First-principles data

Compound & Space group & System & Functional & Remark & Result \\
\hline
bare TiO$_{2}$ rutile (110) surface & - & F atom (in F4Mo; bonded to Mo, and to Ti of the surface) of reacted MoF6 (split into F4MoO (with O from the slab, on O and Ti) and 2 × F (on Ti)), coverage 0.87 × 10¹⁴ cm⁻² & r2SCAN on r2SCAN+rVV10 geometries & other products may be lower & F Bader charge (ground state) -0.69 e; net Bader charge of the core-ionized fluorine atom, core-hole charge included 0.00 e; Bader electrons gained by the adsorbate upon core-hole creation (overestimates the charge transfer) 0.28 \\
amorphous oxide with a metal composition of In:Ga:Zn = 10:1:1 & - & In atom (bonded to 5 O; 3.24 Å from the defect) at interstitial H (charge +1; as a hydroxyl; nearest metals In at 2.7 Å, In at 2.7 Å, In at 2.7 Å, In at 3.2 Å and In at 3.2 Å) & DFT-r2SCAN & such values missed their lab check, which had only other elements; a learned potential made the glass; the structure isn't a minimum in HSE06 & ¹¹⁵In NQCC (C_Q) 251 MHz; η (EFG) 0.77 \\
H_i near the a-HfO$_{2}$/1L-WS$_{2}$ interface & - & at a depth of 0.4 Å inside the single-layer WS$_{2}$ measured from interface 2, with 1 O bond(s) in the +1 charge state and 1 Hf bond(s) in the -1 charge state & r2SCAN+rVV10 & one site in one model; a metastable level in HSE06; the same calculation in HSE06 missed its lab check & defect level (0/-1) above the valence band edge of monolayer WS$_{2}$ 0.84 eV \\
Nb & Im$\bar{3}$m & carbon atoms inserted at random interstitial positions, defect-to-lattice-site ratio 6.0:100 & DFT-PBEsol & - & d$_{min}$(C–C) 2.99 Å; minimum interatomic distance r$_{min}$ for C-Nb pairs 2.01 Å; d$_{min}$(Nb–Nb) 2.63 Å \\